Simulation summary

the aqueous-phase oxidation of GaCl$_{2}$(H$_{2}$O)-NH$_{2}$ (a model cluster for GaN) with Br$_{2}$ at the Ga-N bond (3 further explicit waters, etchant at 1 mol/L, multistep oxidation) was studied in ωB97M-V/C-PCM//B3LYP-D4 (remark: this method missed its lab check; no saddle was found, so a constrained structure stands in for it; includes the metal's uptake of water; the metal may hold too few waters), where its first transition-state free energy referenced to the reactants at infinite separation (nitrogen–bromine bond formation, 25 °C) equals 83.7 kJ/mol.
Within r2SCAN-D4/SMD//B3LYP-D4, H$_{3}$PO$_{4}$-promoted Si–N hydrolysis of the silicon nitride model cluster SiF$_{3}$-NHSiF$_{3}$ in water (3 further explicit waters, etchant at 1 mol/L, associative path) (remark: this method missed its lab check; no saddle was found, so a constrained structure stands in for it) is found to have a first transition-state free energy referenced to the reactants at infinite separation (silicon–oxygen bond formation, 25 °C) of 20.8 kJ/mol.
Within r2SCAN-D4/SMD//B3LYP-D4, aqueous-phase scission of the silicon–germanium bond in SiF$_{3}$-Ge(SiH$_{3}$)$_{3}$ (a molecular model for SiGe) by the OH⁻ ion (3 further explicit waters, etchant at 1 mol/L, associative path) (remark: this method missed its lab check; no saddle was found, so a constrained structure stands in for it) is found to have a ΔG at 25 °C from the separated reactants to the first transition state (Si–O bond formation with hydrogen transfer) of 33.2 kJ/mol.
Within LC-ωPBE-D3(BJ)/SMD//B3LYP-D4, the aqueous SiF$_{3}$-NHCH$_{3}$ + F⁻ reaction (Si–N cleavage, SiCN cluster model) (3 further explicit waters, etchant at 1 mol/L, associative path) (remark: this method missed its lab check; no saddle was found, so a constrained structure stands in for it) is found to have a first transition-state free energy referenced to the reactants at infinite separation (silicon–fluorine bond formation, 25 °C) of 29.8 kJ/mol.